DFT results

crystal  case  theory  remark  dissociation energy at 0 K [eV]
the gas-phase dissociation HfF2Cl⁻ → HfF2 + Cl⁻  -  ωB97M-V//ωB97X-D3(BJ)  not checked against measurements; the spin-orbit correction may lower a closed shell slightly too much  2.70
the gas-phase dissociation SnF2I⁺ → SnF2 + I⁺  -  ωB97M-V//ωB97X-D3(BJ)  not checked against measurements  1.80
gas-phase dissociation AlCl2(dmae)⁻ → AlCl2⁻ + dmae  dmae: 2-dimethylaminoethoxo  ωB97M-V//ωB97X-D3(BJ)  not checked against measurements; the ion is at best metastable; a dipole-bound anion wouldn't show in this basis  3.23
gas-phase dissociation SnMe3(dmp)⁺ (rearranged) → SnMe2(dmp)⁺ + CH3  dmp: 3-dimethylaminopropyl  ωB97M-V//ωB97X-D3(BJ)  not checked against measurements  0.25
gas-phase dissociation MoF5(NHtBu)⁺ → MoF5 + NHtBu⁺ (rearranged)  -  ωB97M-V//ωB97X-D3(BJ)  not checked against measurements; the ion is at best metastable  -2.56
the gas-phase dissociation CClBr3⁺ (rearranged) → CBr3 + Cl⁺  -  ωB97M-V//ωB97X-D3(BJ)  not checked against measurements; the ion is at best metastable  5.81
gas-phase dissociation SnMe3(NC4H8)⁺ → SnMe2(NC4H8) + CH3⁺  ligand: pyrrolidino  ωB97M-V//ωB97X-D3(BJ)  not checked against measurements  5.83
the gas-phase dissociation Si(SiMe3)F2⁻ → Si(SiMe3)F + F⁻  -  ωB97M-V//ωB97X-D3(BJ)  not checked against measurements  3.77
gas-phase release of a singly charged hydrogen cation from AlHFCl⁺ to form AlFCl  -  ωB97M-V//ωB97X-D3(BJ)  not checked against measurements  5.64
unimolecular decomposition of the free TaFCl cation to Cl + TaF⁺  -  ωB97M-V//ωB97X-D3(BJ)  not checked against measurements  4.72
the gas-phase dissociation GeH4⁺ (rearranged) → GeH3⁺ + H  -  ωB97M-V//ωB97X-D3(BJ)  not checked against measurements  1.25
the gas-phase dissociation WMe6⁻ → WMe5 + CH3⁻  -  ωB97M-V//ωB97X-D3(BJ)  not checked against measurements  3.12
the gas-phase dissociation CBrI⁻ → CBr + I⁻  -  ωB97M-V//ωB97X-D3(BJ)  not checked against measurements  1.06
gas-phase dissociation GeMeCl⁺ → GeMe⁺ + Cl  -  ωB97M-V//ωB97X-D3(BJ)  not checked against measurements  2.29
the gas-phase dissociation MgH(OEt)⁺ → MgH + OEt⁺ (rearranged)  -  ωB97M-V//ωB97X-D3(BJ)  not checked against measurements  1.50
gas-phase release of a singly charged fluorine cation from AlFBr2⁺ to form AlBr2  -  ωB97M-V//ωB97X-D3(BJ)  not checked against measurements  13.21